Computed values

bare Mo(110) versus amorphous SiO2 with 4.1 F per nm², initial uptake of MoCl5 after the inhibitor (dimethylamino)trimethylsilane (100 Pa; a layer with a one-molecule gap in each cell wherever it stays), precursor at 10 Pa / transition-state theory on r2SCAN+rVV10 (no better than guessing on published processes) (remark: this method missed its lab check on sticking probabilities; first steps on ideal surfaces, not a film's selectivity; one patch of a glass that a learned potential made; the limits are for a further step that takes 1 s or no time; the slab has a lower form; this approach missed its lab check on selectivity; uptake on Mo(110) may be too high; uptake on fluorinated SiO2 is rough) / lower limit of log10 of the uptake rate on Mo(110) over that on fluorinated SiO2 (250 °C) 10.7 / lower limit of log10 of the uptake rate on Mo(110) over that on fluorinated SiO2 (400 °C) 9.4 / lower limit of log10 of the uptake rate on Mo(110) over that on fluorinated SiO2 (550 °C) 8.6 / upper limit of log10 of the uptake rate on Mo(110) over that on fluorinated SiO2 (250 °C) 13.8 / upper limit of log10 of the uptake rate on Mo(110) over that on fluorinated SiO2 (400 °C) 14.8 / upper limit of log10 of the uptake rate on Mo(110) over that on fluorinated SiO2 (550 °C) 15.4